DFT results

* Ru(0001) with one hcp-bound O atom per four top-layer Ru atoms (2×2 periodicity), surface Ru atom (bonded to O and 9 Ru, and to O of the adsorbate; 1.1 Å below the adsorbate-free surface's top heavy atom) beside intact adsorbed Si(OEt)4, adsorbate coverage of 0.99 per nm²: PBEsol ΔSCF on r2SCAN+rVV10 geometries (remark: its lab check passed, but had no case like this) Ru 3d5/2 binding energy (referenced to the Fermi level, calibrated to one measured line) 280.15 eV, XPS chemical shift of Ru 3d5/2 from the substrate component 0.16 eV